Simulation summary

r2SCAN gives Cu2InGaTe4 (space group I-4) a bulk modulus of 52 GPa.